First-principles data

| compound | symmetry | theory | lowest optical phonon at the zone centre (negative if imaginary) [cm⁻¹] |
|---|---|---|---|
| Fe$_7$Pt$_2$Pd$_5$ | P4/mmm | PET-OMat-S (machine-learned potential) | 33.99 |